First-principles data

IrRu2, (0001)-oriented film, ≈13-Å-thick layer, film plane {111} in the underlying cubic frame / PW91 / work function Φ: 5.19 eV
sanmartinite (WZnO4), (001) face, 10.0-Å-thick slab / GGA-PBE / average nearest-neighbour interatomic distance: 1.841 Å / height difference between the highest and lowest nuclei in the film: 9.600 Å / minimum nearest-neighbour distance: 1.793 Å